r²SCAN run on DyNiSn (Pnma) finished: density = 9.37 g/cm³, energy above competing phases = -43 meV/atom, states at Fermi level = 0.53 per eV per atom